[MACE-MPA-0 (machine-learned potential)] Al2B4P3N3 (space group C2, No. 5) (remark: doubtful: the cell and its end members may not have kept one structure): ΔE_mix vs. I-4m2 AlB2N3 and I-4m2 AlB2P3 = 362.9 meV/atom
[r²SCAN+rVV10] Al2B4PN5 (space group C222, No. 21) (remark: doubtful: it includes the strain energy of another functional's geometry): ΔE_mix vs. I-4m2 AlB2N3 and I-4m2 AlB2P3 = 166.0 meV/atom